Calculated properties

Compound, Symmetry, Case, Functional, Remark, Surface energy [J/m^2]
α-bismuth oxide (21-3) surface, "P2_1/c, no. 14", -, r²SCAN+rVV10, -, 0.61
orthorhombic scandium digermanide (131) surface, "Cmcm, no. 63", -, r²SCAN, -, 1.14
orthorhombic Ba2Sb2O7 (211) surface, "Imma, no. 74", -, r²SCAN, -, 1.12
triclinic Y7InCr8Te8O48 (10-1-2) surface, "P-1, no. 2", -, r²SCAN+U, may be polar, 1.34
trigonal Fe3Co4Ge2 (01-12) surface, "P-3m1, no. 164", -, RPBE, -, 1.67
tetragonal GaAlP2 (210) surface, "P-4m2, no. 115", -, r²SCAN, -, 1.23
tetragonal RaCrO4 (213) surface, "I4_1/a, no. 88", NSP calculation, r²SCAN, -, 0.42
cubic Eu3InN (100) surface, "Pm-3m, no. 221", -, r²SCAN, -, 0.68